Computed values

- TiZr₂HfS₆O₂ (space group C2, #5): CAM-B3LYP (remark: doubtful: it includes the strain energy of another functional's geometry) enthalpy of mixing ΔH_mix from the C222 end members HfZr₂TiO₈ and HfZr₂TiS₈ 209.3 meV per atom
- Ta-V-Sn compound Ta₅VSn₂ (space group P4̄m2, #115), manganese dopant on a vanadium site (Mn_V), substituted fraction x = 1/4: r²SCAN D(E) averaged from about 0.4 eV below to about 0.4 eV above E_F 0.858 states/eV per atom, spin polarization around the Fermi energy -17.92 %, total spin moment per cell 4.548 μ_B, largest atomic spin magnetic moment 3.400 μ_B
- Y5PtZn4 (space group P4/mmm): r²SCAN formation energy -0.59 eV per atom
- HgGaSbTe (space group R3m), (11-20) surface, 11.1 Å film: MS0 conduction band minimum below the vacuum level 4.18 eV
- Na7Ag5Sb4O16 (space group P2): SCAN calculated energy band gap 1.01 eV
- Sc-Ag-Cu-Ga compound Sc₄AgCu₂Ga (space group R3̄m, #166), palladium dopant on a silver site (Pd_Ag), substituted fraction x = 1/4: PBEsol substitutional energy -1.29 eV
- ScV4Al8 (space group I4/mmm), Zn substituting for Al (10-fold site), 1 in 16: TM (remark: doubtful: it includes the strain energy of another functional's geometry) substitutional energy 0.66 eV
- MoTaSSe₃ (space group P3m1, #156), neutral native tantalum interstitial (Taᵢ), 48-atom cell, chemical potentials of the pure elements: rVV10 formation enthalpy 0.55 eV